DFT results

Calculations on the reaction Mo((CH3)3CN)2(N(CH3)2)2* → Mo((CH3)3CN)2(N(CH3)2)* + N(CH3)2* on Si-terminated tetragonal MoSi2(112) precovered with 2.4 N(CH3)2 per nm² (1.65 nm² surface supercell) with r2SCAN+rVV10//rev-vdW-DF2 (remark: the same calculation in rev-vdW-DF2 missed its lab check on clean surfaces' barriers; the surface itself rearranges; the layer rearranges into a higher form than its reference, and a lower one may exist) yield an activation barrier relative to the adsorbed reactant of 0.97 eV and an E<sub>TS</sub> relative to the gas-phase reactant of -1.70 eV.